When hexagonal Laves phase zirconium dialuminide is calculated with GGA-PBEsol, the energy of formation is -0.6 eV/atom. When it is measured, the formation enthalpy is -40.8 kcal/mol (298 K).

We ran MACE-MPA-0 (machine-learned potential) on LaOs2Si2 in I4/mmm and found that its energy of formation is -0.7 eV/atom.